CdNiC2O6 (space group R-3), Li substituting for Ni, 1 in 7 / r2SCAN+rVV10 / total spin moment ms of the cell 11 μB / maximum local spin moment 1.646 μB
NaRhSe2 (space group R-3m, #166), chromium replacing rhodium (Cr_{Rh}), substitution level 1/7 / DFT-r2SCAN / total spin moment ms of the cell 3 μB / maximum local spin moment 3.110 μB
Cd2Zn5S7 (space group R3m), N substituting for S (site 5 of 7), 1 in 21 / DFT-r2SCAN (remark: doubtful: the moment doesn't fit the electron count, so bands are partly filled on this k-mesh) / total spin moment ms of the cell 0.743 μB / maximum local spin moment 0.136 μB
NaLi2Sb (space group Fm-3m), neutral Li-on-Sb antisite, 32-atom cell / r2SCAN+SOC (remark: doubtful) / total spin moment ms of the cell 1.968 μB